DFT results

Task: estimate the r²SCAN result for Mn substituting for V (12-fold site) in LaVOSe2 (C2/m) (1 in 6).
Answer: DOS within ~0.4 eV of E<sub>F</sub> 0.251 states/eV per atom, spin polarization near the Fermi level 88.18 %, net μ<sub>spin</sub> per cell 14.13 Bohr magnetons and largest atomic spin magnetic moment 3.658 Bohr magnetons

Task: estimate the HSE result for a neutral Rh vacancy in Y2Rh3Cu (R-3m) (24-atom cell).
Answer: DOS within ~0.4 eV of E<sub>F</sub> 0.522 states/eV per atom

Task: estimate the optB88-vdW result for ordered In<sub>2</sub>Si<sub>0.75</sub>Ge<sub>0.25</sub>O (C2, No. 5) (remark: doubtful: the average over energy may be far from the value at the Fermi level itself, and can even change the other way).
Answer: DOS within ~0.4 eV of E<sub>F</sub> 0.147 states/eV per atom

Q: What does r2SCAN+rVV10 give for ordered NbWS<sub>2.5</sub>Se<sub>1.5</sub> (P1, No. 1)?
A: The DOS within ~0.4 eV of E<sub>F</sub> is 0.362 states/eV per atom.

Q: What does HSE give for a selenium dopant on a sulfur site (site 2 of 2) in Y<sub>6</sub>As<sub>2</sub>PS<sub>3</sub> (P-1, No. 2) (1 of 9 replaced)?
A: The DOS within ~0.4 eV of E<sub>F</sub> is 0.263 states/eV per atom.

Task: estimate the HSE result for a neutral gallium monovacancy (4-fold site) in ordered CaIn<sub>0.5</sub>Ga<sub>1.5</sub>Al<sub>2</sub> (P-4m2, No. 115) (40-atom host supercell).
Answer: DOS within ~0.4 eV of E<sub>F</sub> 0.232 states/eV per atom

Q: What does HSE give for a tungsten dopant on a titanium site (next to 8 Ti and 4 Zn) in ZnAuTi<sub>4</sub> (P4/mmm, No. 123) (1 of 16 replaced)?
A: The DOS within ~0.4 eV of E<sub>F</sub> is 0.512 states/eV per atom.

Q: What does OFR2 give for In<sub>2</sub>PtCa<sub>8</sub> (C2/m, No. 12)?
A: The DOS within ~0.4 eV of E<sub>F</sub> is 0.728 states/eV per atom.

Task: estimate the r2SCAN+D3(BJ)+SOC result for a neutral silver-on-zinc antisite defect (14-fold site) in Zn<sub>3</sub>AgRh<sub>2</sub> (Cmmm, No. 65) (24-atom host supercell).
Answer: DOS within ~0.4 eV of E<sub>F</sub> 0.228 states/eV per atom

Q: What does HISS give for neutral oxygen in an interstitial position in YLa<sub>3</sub>Sb<sub>4</sub> (Cmmm, No. 65) (32-atom host supercell)?
A: The DOS within ~0.4 eV of E<sub>F</sub> is 0.065 states/eV per atom.

Task: estimate the r2SCAN+SOC result for ZnAuYLa (F-43m, No. 216).
Answer: DOS within ~0.4 eV of E<sub>F</sub> 0.784 states/eV per atom

Q: What does optB88-vdW give for neutral carbon in an interstitial position in In<sub>9</sub>Mg<sub>2</sub>Sr (P4/mmm, No. 123) (24-atom host supercell)?
A: The DOS within ~0.4 eV of E<sub>F</sub> is 0.434 states/eV per atom.